| formula | symmetry | case | functional | ionisation energy [eV] |
|---|---|---|---|---|
| SrCa2Sb2 | P-3m1 | (10-11) surface | r2SCAN meta-GGA | 3.57 |
| LiSrAs (210) | #62 | - | r2SCAN meta-GGA | 3.85 |
| MgBeTe2 | I-42d | (102) surface | r2SCAN meta-GGA | 5.76 |
| NiGeO₂ (101) | #4 | - | r²SCAN+U | 4.83 |
| MgB2O4 | C2/c | (100) surface | r2SCAN meta-GGA | 7.15 |
| Ca₂SF₂ (011̄1) | #164 | - | r2SCAN meta-GGA | 5.10 |
| delafossite AgInO₂ (011̄2) | #166 | - | r2SCAN meta-GGA | 5.49 |
| byströmite (MgSb₂O₆) | - | (110)-oriented surface | r2SCAN meta-GGA | 7.68 |